Simulation summary

At the r²SCAN on r²SCAN+rVV10 geometries level, the reaction Si-C + H2O → Si-OH + H-C of one molecule with one Si-C bond in hydrogenated a-SiCN containing 21 atom % H (Si46N32C26H28 supercell) (at one 1.91 Å Si–C linkage selected for a low-energy final state, target Si bonded to 2 N and 2 C, leaving C to 1 H and 3 Si, with Si–C–X angles of 84°, 114° and 122°) (remark: the same calculation in r2SCAN+rVV10 missed its lab check on reaction energies; the glass is a bond-switching model; this glass's gap and easiest reactions may be those of defects) shows a ΔE_r with respect to the isolated gas molecule and the empty glass host (exothermic if < 0) of -1.61 eV.